Simulation summary

ωB97M-V/C-PCM//B3LYP-D4 predicts that hydrolytic cleavage of the hafnium–oxygen bond of the HfO₂ model compound Hf(OH)₃-OHf(OH)₃ by H₃O⁺ in aqueous acid (1 further explicit water, etchant at 1 mol/L, hydrolysis) (remark: this method missed its lab check; the change with temperature is unreliable; the metal has fewer neighbors than in many solids, so may react far more easily than its film; the metal may hold too few waters; with so few waters the separated reactants lie too high, so the etchant seems too reactive; ωB97M-V's barriers on metals are below measured ones; forms with a further bridge, which can be much lower, were left out) has a decadic logarithm of the Eyring–Polanyi rate per bond in s⁻¹ at 80 °C with etchant at 1 mol dm⁻³ of 0.7 and a decadic logarithm of the Eyring–Polanyi rate per bond in s⁻¹ at 160 °C with etchant at 1 mol dm⁻³ of 2.8.